Within PBE0-D3(BJ)/SMD//B3LYP-D4 with no outer waters, the aqueous equilibrium [B(OH)4]⁻ + H2O2 ⇌ [B(HO2)(OH)3]⁻ + H2O (ligand, in any protonation state: peroxide) (remark: not checked against measurements, and ωB97M-V/SMD's mean absolute error on binding constants is 8.1 log units) is found to have a log10 of the equilibrium constant at 25 °C of 2.9.
Within r2SCAN+rVV10//rev-vdW-DF2, solid In(acac)(Me)2 (molecular crystal, space group P-1, 2 formula units per primitive cell) (remark: the same calculation in rev-vdW-DF2 missed its lab check on differences between like compounds; melting and decomposition are ignored) is found to have a log10 of the vapor pressure in Pa (0 °C) of -2.7, a log10 of the vapor pressure in Pa (25 °C) of -1.1, a log10 of the vapor pressure in Pa (50 °C) of 0.3, a log10 of the vapor pressure in Pa (100 °C) of 2.5 and a sublimation temperature at a vapor pressure of 1 Torr of 365 K.